Computed values

compound	method	cohesive energy [eV per atom]
α-Zn<sub>3</sub>P<sub>2</sub>	r²SCAN+rVV10	2.68